* amorphous Ga-Zn oxide (Ga:Zn = 1:1), O atom (bonded to 2 Ga and 1 Zn at 1.82 to 1.92 Å), defect-free, quenched sample 3: HSE06 on r2SCAN geometries (remark: such values missed their lab check; a learned potential made the glass) quadrupole coupling C_Q of ¹⁷O 5.74 MHz